First-principles data

According to r2SCAN meta-GGA, the neutral $\mathrm{Pd_{Ni}}$ defect (site 2 of 4) in Co1 Ni9 Pd2 (space group P4/mmm) (periodic cell with 48 atoms) has a mean outward shift of the defect site's first shell of neighbours of 0.048 Å and a largest shift of a host atom of 0.065 Å. According to r2SCAN+D3(BJ), the neutral $\mathrm{V_{W}}$ defect in Nb1 S4 W1 (space group P$\bar{6}$m2) (periodic cell with 24 atoms) has a mean outward shift of the defect site's first shell of neighbours of 0.056 Å and a largest shift of a host atom of 0.107 Å. According to r2SCAN meta-GGA, a neutral In-on-Mg antisite in Mg2InGa (space group P4/mmm) (32-atom cell) has a mean outward shift of the defect site's first shell of neighbours of 0.062 Å and a largest shift of a host atom of 0.265 Å. According to r2SCAN meta-GGA, the neutral $\mathrm{V_{Bi}}$ defect in Bi1 Cu2 Sc2 (space group P4/mbm) (periodic cell with 30 atoms) has a mean outward shift of the defect site's first shell of neighbours of -0.078 Å and a largest shift of a host atom of 0.114 Å. According to r2SCAN meta-GGA, a neutral Ti vacancy (site 1 of 2) in Ti6VMoC4 (space group R3m) (24-atom cell) has a mean outward shift of the defect site's first shell of neighbours of 0.042 Å and a largest shift of a host atom of 0.112 Å. According to DFT (PBEsol), the neutral $\mathrm{V_{Pd}}$ defect (site 2 of 2) in Ni1 Pd6 Ti1 (space group P4/mmm) (periodic cell with 32 atoms) (remark: doubtful) has a mean outward shift of the defect site's first shell of neighbours of -0.050 Å and a largest shift of a host atom of 0.077 Å. At the r2SCAN meta-GGA level, the neutral $\mathrm{V_{Mg}}$ defect in Mg1 Pt2 W1 (space group P4/mmm) (periodic cell with 32 atoms) shows a mean outward shift of the defect site's first shell of neighbours of -0.066 Å and a largest shift of a host atom of 0.268 Å. According to DFT (PBEsol), the neutral $\mathrm{V_{Mg}}$ defect in Mg2 Mn1 Rh3 (space group P4/mmm) (periodic cell with 24 atoms) has a mean outward shift of the defect site's first shell of neighbours of -0.074 Å and a largest shift of a host atom of 0.173 Å. According to r2SCAN meta-GGA, a neutral Zn-on-La antisite (site 1 of 2) in La3Ag3Zn8 (space group C2/m) (28-atom cell) has a mean outward shift of the defect site's first shell of neighbours of -0.072 Å and a largest shift of a host atom of 0.417 Å. At the r2SCAN meta-GGA level, a neutral Pt vacancy in ZrPtGa2 (space group Pnma) (32-atom cell) shows a mean outward shift of the defect site's first shell of neighbours of -0.063 Å and a largest shift of a host atom of 0.366 Å. According to r2SCAN+rVV10, the neutral $\mathrm{V_{Cl}}$ defect (1-fold site) in Cl4 Mn1 (space group P2/c) (periodic cell with 30 atoms) has a mean outward shift of the defect site's first shell of neighbours of 0.255 Å and a largest shift of a host atom of 0.299 Å. According to r2SCAN meta-GGA, the neutral $\mathrm{V_{Cu}}$ defect in Al3 Ba1 Cu2 (space group P6/mmm) (periodic cell with 36 atoms) has a mean outward shift of the defect site's first shell of neighbours of 0.042 Å and a largest shift of a host atom of 0.073 Å. At the HSE06 hybrid DFT level, the neutral $\mathrm{V_{O}}$ defect (site 1 of 4) in Ge3 O8 Ti1 (space group P2/m) (periodic cell with 48 atoms) shows a mean outward shift of the defect site's first shell of neighbours of 0.012 Å and a largest shift of a host atom of 0.192 Å. At the r2SCAN meta-GGA level, the neutral $\mathrm{V_{Ta}}$ defect in N5 Ta1 Ti2 W2 (space group P3m1) (periodic cell with 40 atoms) shows a mean outward shift of the defect site's first shell of neighbours of 0.073 Å and a largest shift of a host atom of 0.244 Å. At the r2SCAN meta-GGA level, the neutral $\mathrm{V_{Ti}}$ defect in C3 Nb3 Ta2 Ti1 (space group R3) (periodic cell with 36 atoms) shows a mean outward shift of the defect site's first shell of neighbours of 0.066 Å and a largest shift of a host atom of 0.072 Å. According to r2SCAN meta-GGA, a neutral Mo-on-W antisite (site 1 of 2) in W4MoSi10 (space group Immm) (30-atom cell) has a mean outward shift of the defect site's first shell of neighbours of -0.002 Å and a largest shift of a host atom of 0.003 Å.